amorphous SiO2 with 4.1 OH/nm², reaction O-[C4H12NSi]* + Ru(EtCp)2 → O-Ru(EtCp)* + [C4H12NSi]EtCp (Ru(EtCp)2 = bis(ethylcyclopentadienyl)ruthenium) at a full inhibitor layer of bis(dimethylamino)dimethylsilane (bound by SiMe2(NMe2)2 + H* → SiC4H12N* + C2H7N; 2.1 per nm²), less one molecule per cell,, slab cell with a surface area of 1.45 nm²; ωB97M-V//r2SCAN+rVV10 (remark: not checked against measurements; one patch of a glass that a learned potential made; the reference layer relaxed to a lower form; the slab has a lower form); reaction energy with the products still adsorbed, referenced to the separated reactants 2.41 eV; reaction energy from the separated reactants to the separated products 3.51 eV
clean Cu(111), reaction Ta(NMe2)5 → Ta(NMe2)4* + NMe2* (Ta(NMe2)5 = pentakis(dimethylamido)tantalum), slab cell with a surface area of 0.88 nm²; r2SCAN+rVV10 (remark: not checked against measurements); reaction energy with the products still adsorbed, referenced to the separated reactants -0.80 eV
the reaction IrCl(CO)3* + AlH2* → Ir(CO)3* + AlH2Cl* on Ir(111); RPBE//rev-vdW-DF2 (remark: this method puts whole depositions too far uphill; a bond is so stretched that an adsorbate may be little more than its pieces); reaction energy for separately adsorbed reactants and products -1.77 eV
the reaction Ru(C6H6)* → Ru* + C6H6* on Ru(10-15); rev-vdW-DF2 (remark: this method puts whole depositions too far uphill); reaction energy for separately adsorbed reactants and products 0.19 eV
the reaction CH2CCHCCH* + O* → CHCCHCCH* + OH* on Mo(110); rev-vdW-DF2 (remark: not checked against measurements); reaction energy for separately adsorbed reactants and products 0.43 eV
dissociation step *CNH → *NH + *C on the (100) facet of HfN terminated by both Hf and N; rev-vdW-DF2 (remark: not checked against measurements; the program warned about an electronic state); reaction energy for separately adsorbed reactants and products 0.68 eV
reaction Mo((CH3)3CN)2(N(CH3)2)N* + H* → Mo((CH3)3CN)2N* + HN(CH3)2* on Mo/N-terminated β-Mo2N(001); rev-vdW-DF2 (remark: this method puts whole depositions too far uphill; the program warned about an electronic state); reaction energy for separately adsorbed reactants and products 0.47 eV
bare TiN(100), reaction OctSH → C8H17S* + H* (by S-H scission, on the surface's metal atoms; OctSH = 1-octanethiol), 1.78 nm² cell; optB88-vdW//r2SCAN+rVV10 (remark: not checked against measurements); ΔE_rxn (separated reactants → adsorbed products, surface annealed) -1.85 eV